[DFT-HSE06] diamond cubic Si in Fd-3m, interstitial Mo, charge +1, spin 1/2, about C3v symmetry, nucleus: Mo with 10 Si at 2.43 to 2.80 Å, part of the defect and with the most spin (remark: sensitive to the k-mesh): net unpaired spin inside the atomic Voronoi polyhedron = 0.467 electrons, integrated s spin density inside the atomic PAW sphere = 0.002 electrons, integrated d spin density inside the atomic PAW sphere = 0.370 electrons
[r²SCAN on HSE06 geometries] α-quartz SiO2 in P3221, C on Si's site next to F on O's site, charge 0, spin 1/2, about C1 symmetry, nucleus: Si with 4 O at 1.61 to 1.64 Å, 2.67 Å from the atom with the most spin: net unpaired spin inside the atomic Voronoi polyhedron = 0.005 electrons
[DD-PBE0 on HSE06 geometries] 4H-SiC in P63mc, N on C's site next to P on C's site, 4H polytype, charge +1, spin 1/2, on the hexagonal site of C and the hexagonal site of C, about C1 symmetry, nucleus: Si with 4 C at 1.87 to 1.89 Å, 2.76 Å from the atom with the most spin (remark: sensitive to the k-mesh): net unpaired spin inside the atomic Voronoi polyhedron = 0.045 electrons
[r²SCAN on HSE06 geometries] ferroelectric orthorhombic HfO2, O self-interstitial (O_i), charge -1, spin 1/2, about C1 symmetry, nucleus: Hf with 8 O at 2.05 to 2.32 Å, 4.31 Å from the atom with the most spin (remark: this charge is never the stable one; the electron may be partly the host's own): net unpaired spin inside the atomic Voronoi polyhedron = 0.019 electrons
[PBEsol on HSE06 geometries] GaP, P self-interstitial (P_i), charge 0, spin 1/2, about Cs symmetry, nucleus: Ga with 4 P at 2.33 to 2.41 Å, 2.78 Å from the atom with the most spin, mean of 2 alike: net unpaired spin inside the atomic Voronoi polyhedron = 0.022 electrons
[r²SCAN on HSE06 geometries] β-Si3N4 in P63/m, Mg on Si's site next to O on N's site, charge +1, spin 1, on the N site with 3 Si at a mean 1.74 Å, about C1 symmetry, nucleus: Si with 4 N at 1.71 to 1.74 Å, 1.74 Å from the atom with the most spin: net unpaired spin inside the atomic Voronoi polyhedron = -0.002 electrons